Simulation summary

We ran HSE06+D3 on Se2Te in C2 and found that its average nearest-neighbor distance at the 2-coordinate Te site is 2.561 Å.

When CsGaTe2 in C2 is calculated with DFT (r2SCAN), the average nearest-neighbor distance at the 2-coordinate Te site is 2.638 Å.

We ran rVV10 on ordered In0.5Al0.5Te in Cm and found that its average nearest-neighbor distance at the 2-coordinate Te site is 2.673 Å.

We ran r2SCAN+D3(BJ) on P2Te in P2_1/m and found that its average nearest-neighbor distance at the 2-coordinate Te site is 2.525 Å.